DFT results

wurtzite GaN in P63mc, As migration by the vacancy mechanism, path: the lowest for long-range travel, on N's site, paired with a vacancy of N, charge +1 | DFT (r2SCAN) (remark: a rival form or path lies close; not checked against measurements) | migration barrier at a hydrostatic volume change of -1.5% 4.479 eV | migration barrier at a hydrostatic volume change of +1.5% 4.323 eV | migration barrier at -2% biaxial strain in the (001) plane 4.518 eV | migration barrier at +2% biaxial strain in the (001) plane 4.181 eV | migration barrier at -1% strain under uniaxial stress along [100] in the most favourable orientation 4.367 eV | migration barrier at +1% strain under uniaxial stress along [100] in the most favourable orientation 4.347 eV
4H-SiC in P63mc, Na migration by the interstitial mechanism, path: the lowest for long-range travel within one plane, charge +1 | DFT (r2SCAN) (remark: not checked against measurements) | migration barrier at a hydrostatic volume change of -1.5% 2.896 eV | migration barrier at a hydrostatic volume change of +1.5% 2.756 eV | migration barrier at -2% biaxial strain in the (001) plane 2.575 eV | migration barrier at +2% biaxial strain in the (001) plane 3.014 eV | migration barrier at -1% strain under uniaxial stress along [100] in the most favourable orientation 2.767 eV | migration barrier at +1% strain under uniaxial stress along [100] in the most favourable orientation 2.853 eV